Computed values

Task: estimate the ωB97M-V/C-PCM//B3LYP-D4 result for the aqueous cleavage of the Si-C bond of Si(OH)3-CH2Cl (a cluster model of a low-k film, as made or after a plasma) by water (3 additional explicit water molecules, pure water, associative mechanism) (remark: this method missed its lab check; the change with temperature is unreliable).
Answer: lg(k/s⁻¹) per bond from Eyring theory in pure H2O at 80 °C -14.3 and lg(k/s⁻¹) per bond from Eyring theory in pure H2O at 160 °C -11.0

Task: estimate the RPBE//r2SCAN+rVV10 result for the reaction OH(surface) + 1/2 F2(g) → F(surface) + 1/2 O2(g) + 1/2 H2(g) on hydroxylated m-HfO2(001) [7.6 bridging OH nm⁻², 7.6 OH nm⁻² → F] (surface area of 1.05 nm² per cell) (remark: not checked against measurements).
Answer: coverage-averaged reaction energy, 0 → this coverage -0.82 eV

Task: estimate the ωB97X-D3(BJ) result for the reactant complex of the gas-phase reaction Si(CH3)2(N(CH3)2)2 + C6H5OH → Si(CH3)2(OC6H5)(N(CH3)2) + HN(CH3)2 (singlet; second reactant: a molecular model of a phenolic hydroxyl; surface modeled: an oxidised carbon mask, or a resist).
Answer: Si–N distance (bond broken in the reaction) 1.77 Å, Mayer bond order (MBO) of the Si–N bond cleaved during the reaction 0.92, H–O distance (bond broken in the reaction) 0.99 Å, Mayer bond order (MBO) of the H–O bond cleaved during the reaction 0.90, distance between the Si and O atoms that become bonded in the reaction 3.58 Å and MBO(Si–O) for the bond formed during the reaction 0.04

Task: estimate the LC-ωPBE-D3(BJ)/SMD//B3LYP-D4 result for the aqueous oxidation of the Si-Si bond of Si(SiH3)2(OH)-SiH3 (a cluster model of silicon) by H2O2 with H3O⁺ (3 more explicit waters, c(etchant) = 1 mol/L, etchant preassembled, oxidation in one step) (remark: this method missed its lab check; the change with temperature is unreliable).
Answer: log10 of the Eyring rate constant per bond (s⁻¹) at 80 °C and 1 M preassociated etchant -9.2

Q: What does transition-state theory on RPBE//r2SCAN+rVV10 give for the reaction SiH2Cl2(g) → SiHCl2* + H* (dissociative adsorption) at the two atoms of one dimer (bare Si and bare Si) on clean Si(001)-(2×1) with one Sn atom in the nearest equivalent top-layer site not bonded to the reaction site (A = 2.36 nm² per surface cell) (remark: r2SCAN+rVV10 missed its lab check on barriers)?
A: The log10 of the gas-surface reaction rate in s⁻¹ per free site at a reactant gas pressure of 1 Torr and 400 °C is -2.3, the log10 of the gas-surface reaction rate in s⁻¹ per free site at a reactant gas pressure of 1 Torr and 600 °C is -1.4, the log10 of the gas-surface reaction rate in s⁻¹ per free site at a reactant gas pressure of 1 Torr and 800 °C is -0.8 and the log10 of the gas-surface reaction rate in s⁻¹ per free site at a reactant gas pressure of 1 Torr and 1000 °C is -0.4.

Q: What does HSE06 on r2SCAN geometries give for a Zn atom (bonded to 4 O at 1.92 to 2.04 Å) in InGaZnO4 (amorphous, low density, 5.24 g/cm³) (no defects, quench #6) (remark: such values missed their lab check; a learned potential made the glass)?
A: The C_Q(⁶⁷Zn) is -18.7 MHz.

Task: estimate the DFT-PBEsol result for tetragonal (P42/nmc) ZrO2 with In on 3.12% of the cation sites and Ta on 3.12% of the cation sites (stress-free, one quasi-random Zr30InTaO64 cell) (remark: not checked against measurements).
Answer: direction-averaged optical permittivity 5.58

Task: estimate the transition-state theory on rev-vdW-DF2//r2SCAN+rVV10 result for the reaction [C2H5O]* + MoF6 → F* + [C2H5O]MoF5 at a full inhibitor layer of ethanol (bound by EtOH + OH* → C2H5O* + H2O; 3.4 per nm²), less one molecule per cell, on amorphous SiO2 with 4.1 OH/nm² (1.45 nm² periodic slab, gas held at 10 Pa) (remark: not checked against measurements; one patch of a glass that a learned potential made; the slab has a lower form; with estimated vibrations).
Answer: log10[k(400 °C)/s⁻¹] for the adsorbed precursor state reacting 1.6

Task: estimate the harmonic transition-state theory on optB88-vdW//rev-vdW-DF2 result for dissociation of adsorbed Ni(CH3C(O)CHC(CH2)O) into Ni* and CH3C(O)CHC(CH2)O* on Ni(111) (remark: the same calculation in rev-vdW-DF2 missed its lab check on barriers).
Answer: log10 k_f(200 °C) in s⁻¹ 4.2, log10 k_f(300 °C) in s⁻¹ 5.8, log10 k_f(400 °C) in s⁻¹ 6.8 and 300 °C reverse rate constant per site at unit coverages, log10(k/s⁻¹) 11.6

Q: What does harmonic transition-state theory on RPBE//rev-vdW-DF2 give for *RhCl2 → *RhCl + *Cl on Rh(111) predosed with silicon to 15.9 atoms nm⁻² (in-plane cell area 1.01 nm²)?
A: The 300 °C reverse rate constant per site at unit coverages, log10(k/s⁻¹) is 9.6.

Task: estimate the hybrid DFT (HSE06) result for C on O's site next to interstitial H in bixbyite In2O3 (space group Ia-3) (in its lowest form at each charge) (remark: not checked against measurements).
Answer: formation energy change ΔE_form at the VBM for defect charge +1 and a -1.5% hydrostatic change in cell volume 143 meV, formation energy change ΔE_form at the VBM for defect charge +1 and a +1.5% hydrostatic change in cell volume -149 meV, ΔE_f at -2% biaxial strain in the (001) plane, lowest-energy defect orientation, q = +1, E_F = E_VBM -153 meV, ΔE_f at +2% biaxial strain in the (001) plane, lowest-energy defect orientation, q = +1, E_F = E_VBM -370 meV, E_form(ε = -1%) − E_form(ε = 0), uniaxial σ ∥ [110], q = +1, E_F = E_V, lowest-energy orientation -38 meV and E_form(ε = +1%) − E_form(ε = 0), uniaxial σ ∥ [110], q = +1, E_F = E_V, lowest-energy orientation -122 meV

Q: What does scalar-relativistic Hartree-Fock give for an isolated Cl⁰–Mo⁰ atom pair (lowest state found, referenced to the free atoms) (remark: not checked against measurements)?
A: The pair potential V(r) at r = 0.6 Å is 762.4 eV, the pair potential V(r) at r = 0.7 Å is 471.6 eV, the pair potential V(r) at r = 0.8 Å is 298.7 eV, the pair potential V(r) at r = 0.9 Å is 189.3 eV, the pair potential V(r) at r = 1 Å is 121.8 eV and the pair potential V(r) at r = 1.1 Å is 79.40 eV.

Task: estimate the r2SCAN+rVV10 result for a free-standing (-101) film of 8 cation layers cut from monoclinic (P21/c) ZrO2 (at +3% biaxial strain, bare) (remark: not checked against measurements).
Answer: avg. cation Bader charge, cation layer no. 1 from surface, avg. of both faces 2.60 e, avg. cation Bader charge, cation layer no. 2 from surface, avg. of both faces 2.66 e, avg. cation Bader charge, cation layer no. 3 from surface, avg. of both faces 2.67 e and avg. cation Bader charge, cation layer no. 4 from surface, avg. of both faces 2.68 e

Task: estimate the rev-vdW-DF2 result for the SiHN(CH3)2 adsorbate on a Sc/Si-terminated ScSi(010) slab (bulk axes c < a < b) (remark: the program warned about an electronic state).
Answer: minimum adsorbate–surface N–Sc distance 2.34 Å, shortest Si(adsorbate)–Si(surface) bond length 2.35 Å, minimum adsorbate–surface Si–Sc distance 2.91 Å, minimum adsorbate–surface H–Sc distance 2.03 Å, length of the longest C-N bond within the adsorbed species 1.48 Å and N-Si bond length of the adsorbed species 1.92 Å

Task: estimate the optB88-vdW//rev-vdW-DF2 result for the dissociation of adsorbed SiCl2SiCl3 into adsorbed SiCl3 and SiCl2 on the Si-terminated CoSi2(111) surface (remark: not checked against measurements).
Answer: reaction energy with each species adsorbed separately -0.60 eV

Q: What does r2SCAN+rVV10 give for BCl3 adsorbed on Ge(100)-(2×1), with one OH and one H on each dimer, and every OH on the same side of the row (coverage 0.78 per nm², intact) (remark: at best metastable, as a reacted form is lower in r2SCAN+rVV10)?
A: The net charge of the adsorbed species by Bader partitioning is -0.02 e and the vacuum level shift upon adsorption is 0.74 eV.